DFT results

When a free-standing 2D crystal of Bi₅SbS₂Te₇ (Cm) (2 monolayers) is calculated with rVV10, the reciprocal of the direction-averaged inverse hole effective mass is 0.350 mₑ.
We ran GGA-PBEsol on the mercury sulfide HgS (C2) and found that its reciprocal of the direction-averaged inverse hole effective mass is 1.071 mₑ.
When a free-standing 2D crystal of gallium selenide Ga₂Se₃ (C2/m) (thickness 1 layer) is calculated with LDA, the reciprocal of the direction-averaged inverse hole effective mass is 0.355 mₑ.
When Ir₂BiSbSe₂ (P2₁) is calculated with GGA-PBEsol, the reciprocal of the direction-averaged inverse hole effective mass is 0.348 mₑ, the median optical excitation energy is 2.888 eV and the energy relative to the composition-weighted average of IrBiSe and IrSbSe in their P213 forms is 5.652 meV per atom.
When La2VAsO8 (I-4m2) is calculated with r²SCAN (remark: doubtful), the reciprocal of the direction-averaged inverse hole effective mass is 1.707 mₑ.
We ran LDA on a free-standing 2D crystal of scandium selenide ScSe₂ (P-1) (thickness 1 layer) and found that its reciprocal of the direction-averaged inverse hole effective mass is 0.834 mₑ.
We ran PBEsol+D3 on a free-standing 2D crystal of BiSbSe₂Te (R3m) (thickness 1 layer) and found that its reciprocal of the direction-averaged inverse hole effective mass is 0.488 mₑ.
We ran rVV10 on a free-standing 2D crystal of Sb₂SSeI₂ (Pm) (3 monolayers) and found that its reciprocal of the direction-averaged inverse hole effective mass is 1.222 mₑ.
When the rubidium lithium chromium bromide Rb₂LiCrBr₆ (P-3m1) is calculated with r²SCAN, the reciprocal of the direction-averaged inverse hole effective mass is 1.319 mₑ and the maximum local spin moment is 2.959 μ_B.
We ran LAK on CaHOAt (C2/m) and found that its reciprocal of the direction-averaged inverse hole effective mass is 0.707 mₑ.
We ran LDA on CuAlSeS (Cc) and found that its reciprocal of the direction-averaged inverse hole effective mass is 0.458 mₑ.
When a free-standing 2D crystal of BiSbTe₃ (Pmn2₁) (thickness 1 layer) is calculated with r2SCAN+D3(BJ), the reciprocal of the direction-averaged inverse hole effective mass is 0.713 mₑ.